Simulation summary

Al2Ca5Si3O14(011) slab (P1) | DFT-r2SCAN | surface energy: 1.16 J/m²
TiPtSi (Pnma), interstitial F | BEEF-vdW | binding energy of one added F atom: 0.84 eV | volume that one added F atom takes up: 10.0 Å³ | change of the cell's net moment with one F atom added: 0.00 μB
BaCa26O54 (I4/mmm) | DFT-r2SCAN | computed band gap: 3.59 eV
Ge7TaTe16 (I-4) | r2SCAN+rVV10 | volume: 33.8 Å³ per atom
PrAsO3 (P21/c) | r2SCAN+rVV10 | density: 6.05 g/cm³ | energy above competing phases: -53 meV/atom
ScNaP2S6 (P-31c) | DFT-r2SCAN | volume: 23.2 Å³ per atom
NiLu8Ge3O20 (P1) | DFT-HSE06 | computed band gap: 1.78 eV
Ga4SnS7 (gallium tin sulfide) (Pc) | r2SCAN+rVV10 | formation energy: -0.78 eV per atom
Ta3GaC (tantalum gallium carbide) (Cmcm) | DFT-PBEsol | bulk modulus: 233 GPa
TmBiO3 (R3c) | DFT-r2SCAN | electronic permittivity by r2SCAN: 4.93
intermetallic CaLaPd (Cmcm) | r2SCAN+rVV10 | volume: 31.2 Å³ per atom
Bi2SbSe (R-3m) | r2SCAN+rVV10 | volume: 29.6 Å³ per atom
Sr3CaMn3TiO12 (Pma2), (100) surface | DFT-r2SCAN (remark: may be polar) | surface energy: 1.29 J/m²
Nb3SI3Br4 (P3m1) | rev-vdW-DF2 | formation energy: -0.88 eV per atom
Y4CN (Imma) | r2SCAN+rVV10 | shear modulus: 47 GPa | Young's modulus: 118 GPa
GdFe2Si2 (gadolinium iron silicide) (I4/mmm) | DFT-r2SCAN | largest atomic moment: 7.08 μB | magnetisation: 1.79 T | size of the spin polarisation at Fermi level: 22 % | lead of parallel spins over the best other order: 11 meV per magnetic atom
PbW2O8 (lead tungsten oxide) (P2/c), (11-3) surface | DFT-r2SCAN | surface energy: 0.61 J/m²
Sc3Bi2Se (scandium bismuth selenide) (P63/mmc) | r2SCAN+rVV10 | density: 6.99 g/cm³ | energy above competing phases: 53 meV/atom | cohesive energy: 4.55 eV/atom | states at Fermi level: 0.40 per eV per atom
Hf6C (P-31m), dilute Os solute | DFT-r2SCAN | heat of solution of Os: 0.72 eV | heat of solution of Os at saturation: 2.26 eV | change of volume by one atom of Os: -11.3 Å³
Cd3IrO6 (cadmium iridium oxide) (R-3), (11-23) surface | DFT-r2SCAN (remark: may be polar) | surface energy: 1.00 J/m²
Hf3SnO8 (hafnium tin oxide) (P2) | r2SCAN+rVV10 | flatness of the equilibrium shape: 1.11 | share of the equilibrium shape on its main form of face: 32 % | sphericity of the equilibrium shape: 0.93
Re2Al (I4/mmm), (105) surface | RPBE | surface energy: 2.67 J/m²
Dy5Zn3 (P4/mmm) | DFT-r2SCAN | shear modulus: 31 GPa | Young's modulus: 79 GPa
fcc platinum(311) slab | DFT-r2SCAN | surface energy: 1.95 J/m² [lab value: Pt (Fm-3m): mean surface energy 2.28 J/m² (solid at melting point)]